Computed values

| formula | space group | case | theory | remark | result | experiment |
|---|---|---|---|---|---|---|
| indium monoselenide (InSe) | Pnnm | - | PBEsol | - | a 4.465 Å; lattice parameter b 11.03 Å; unit-cell parameter c 4.120 Å; crystallographic density D_x 6.344 g cm⁻³; average nearest-neighbor distance ⟨d_NN⟩ 2.639 Å; mean Se–neighbor distance (3 nearest neighbors) 2.684 Å | InSe (phase not stated): density 5560 kg/m³ |
| HgTe | - | (110) film, about 12 Å thick, with S for the outermost Te | PBE | - | IP 5.2 eV | - |
| AgAl3 | Cmmm | neutral Al vacancy (next to 2 Ag and 10 Al), 32-atom cell, Ag-rich | PBEsol | - | defect formation enthalpy ΔH_f 0.7 eV | - |
| SnGe₂SiO₈ | Pm | - | optB88-vdW | - | electron effective mass 0.23 mₑ | - |
| calcite-type indium borate | - | - | r2SCAN | - | a 4.841 Å; unit-cell parameter c 15.51 Å | a = 4.823, c = 15.456 Å (calcite type) |
| ZnCuO₂ | P4̄m2 | Mn_Zn defect, 1-in-8 replacement | PBE | doubtful | unit-cell parameter c 4.805 Å; per-atom volume change ΔV/V_0 1.940 % | - |
| Ga₃InP₂As₂ | P1 | - | PBEsol | - | mean atomic volume 23 Å^3/atom | - |
| NbTiZr₂N₄ | C2/m | - | PBE | - | mean atomic volume 11 Å^3/atom | - |
| SnGeSe2 | Pmc21 | Sb substituting for Sn, under -0.5% of biaxial strain in the (001) plane (on the ordered crystal's own axes), 12.5% Sb | LDA | - | calculated maximum gap around the Fermi energy 0.495 eV; calculated occupied-unoccupied gap 0.000 eV | - |
| indium(III) oxide (In₂O₃) | C2/m | (100) facet, d_slab = 5.8 Å | PBEsol | - | electron affinity 5.6 eV | In2O3 (Ia-3): electron affinity 4.45 eV |
| TaNb2CN2 | Imm2 | (010) surface, 4.4 Å film | PBE | - | average nearest-neighbor distance ⟨d_NN⟩ 2.136 Å; film thickness (nucleus to nucleus) 2.615 Å; min. internuclear distance 2.001 Å | - |
| willemite-II silicon nitride | I4̄3d | Nᵢ (q = 0) defect, 28 atoms/cell | PBE | - | total spin magnetic moment of the cell 1 μ_B; largest local spin magnetic moment μ_spin 0.181 μ_B | - |
| HfZrVTiO8 | Cmm2 | - | rSCAN | - | largest local spin magnetic moment μ_spin 1.000 μ_B | - |
| Ge₂Ga₂Te₅ | P3̄m1 | - | SevenNet-l3i5 (machine-learned potential) | doubtful: it includes the strain energy of another functional's geometry | formation energy per atom -0.1 eV per atom | - |
| RbC2N3 | Pbcm | - | HSE06@PBE | - | calculated maximum gap around the Fermi energy 5.800 eV; calculated occupied-unoccupied gap 5.800 eV | - |
| Ga₃In₂P₅ | Imm2 | - | PBE | - | a 4.014 Å; lattice parameter b 20.16 Å; unit-cell parameter c 5.674 Å; crystallographic density D_x 4.293 g cm⁻³; average nearest-neighbor distance ⟨d_NN⟩ 2.417 Å; min. internuclear distance 2.379 Å | - |
| LuAsS₄ | I4₁/amd | - | r2SCAN | - | crystallographic density D_x 4.388 g cm⁻³; average nearest-neighbor distance ⟨d_NN⟩ 2.274 Å; a 8.815 Å; unit-cell parameter c 7.366 Å; mean As–neighbor distance (4 nearest neighbors) 2.183 Å | - |
| HZO (HfZrO₄) | Pmmn | (100) facet, d_slab = 5.4 Å | r2SCAN | - | electron affinity 1.9 eV | - |
| MgLi₅ | P6̄2m | - | PBE | - | formation energy per atom 0.0 eV per atom | - |
| CdI2-type magnesium iodide | - | free-standing 2D crystal, 1L | LDA | - | calculated direct gap E_g,dir 4.145 eV | - |
| wurtzite indium nitride | P6₃mc | (112̄0) facet, d_slab = 5.4 Å | PBE | - | IP 5.2 eV | - |
| ilmenite-type zinc metastannate | - | - | PBEsol | - | formation energy per atom -1.6 eV per atom | - |
| CdMgSn₂O₄ | - | free-standing 2D crystal | r2SCAN | doubtful: it includes the strain energy of another functional's geometry | mixing energy relative to isostructural SnCdO₂ and SnMgO₂ sheets 0.999 meV atom⁻¹ | - |
| rutile titanium dioxide | P4₂/mnm | Bi_Ti defect, 1-in-8 replacement | PBEsol | doubtful | energy of substitution 7.1 eV | - |
| hafnium titanate (HfTiO₄) | P4̄2₁m | (100) facet, d_slab = 9.4 Å | PBEsol | - | calculated direct gap E_g,dir 2.963 eV | - |
| AlGaRu₂ | P4/mmm | (110) facet, d_slab = 8.4 Å | PBE | doubtful: it includes the strain energy of another functional's geometry | E_surf 2.0 J m-2 | - |
| ZrTiP2Cl2 | Pm | - | MACE-MPA-0+D3(BJ) (machine-learned potential) | - | mean atomic volume 23 Å^3/atom | - |
| SnSb₂Te₄ | R3̄m | V_Sn (q = 0) defect, 28 atoms/cell | rev-vdW-DF2 | - | calculated maximum gap around the Fermi energy 0.450 eV; calculated occupied-unoccupied gap 0.000 eV | - |
| InSi2TaO8 | I-4m2 | - | HSE06@PBE | - | calculated maximum gap around the Fermi energy 5.548 eV; calculated occupied-unoccupied gap 5.548 eV | - |
| beta-dichromium nitride | - | O_N defect (site 1 of 2), 1-in-9 replacement | LDA | - | average DOS within approximately ±0.4 eV of the Fermi level 1.051 states/eV per atom | - |
| Ni₄VZr | C2/m | (100) facet, d_slab = 7.8 Å | PBEsol | - | E_surf 2.4 J m-2 | - |
| niobium dioxide (NbO₂) | I4₁/a | Sb_Nb defect, 1-in-8 replacement | PBEsol | doubtful | energy of substitution 4.4 eV | - |